Simulation summary

In₄GaBP₃As₃ [Cm] by r2SCAN+D4 (remark: doubtful: it includes the strain energy of another functional's geometry) => formation energy -0.25 eV/atom
V₂NbTa₂C₅ [Immm], (001) surface plane, 23.0 Å thick film by GGA-PBEsol => mean density of states in a window of roughly ±0.2 eV centred on EF 0.525 states/eV per atom